Computed values

compound; case; functional; remark; result
amorphous SiO2 with 4.1×10¹⁴ OH/cm²; "reaction [C5H13O2Si]* + Ru(tmm)(CO)3 → [C5H13O2Si]Ru(tmm)(CO)2* + CO (Ru(tmm)(CO)3 = tricarbonyl(trimethylenemethane)ruthenium) at a full inhibitor layer of trimethoxy(propyl)silane (bound by Si(nPr)(OMe)3 + H* → SiC5H13O2* + CH4O; 2.8 per nm²), 1.45 nm² supercell, gas pressure 10 Pa"; transition-state theory on r2SCAN+rVV10; "not checked against measurements; one patch of a glass that a learned potential made; the separated products may be too high; the slab has a lower form; with estimated vibrations"; "E_a for desorption of the gaseous product (Arrhenius, 250 °C) 0.22 eV; log10 of the prefactor of desorption of the gaseous product in s⁻¹ at 250 °C 13.4; log10 of the first-order rate constant for desorption of the gaseous product in s⁻¹ at 250 °C 11.3"
amorphous HfO2 with 6.7×10¹⁴ OH/cm²; reaction O-H* + GeH4 → O-GeH3* + H2, 1.19 nm² supercell, gas pressure 10 Pa; transition-state theory on ωB97M-V//r2SCAN+rVV10; "not checked against measurements; one patch of a glass that a learned potential made"; "E_a for desorption of the gaseous product (Arrhenius, 250 °C) 0.02 eV; log10 of the first-order rate constant for desorption of the gaseous product in s⁻¹ at 250 °C 12.6"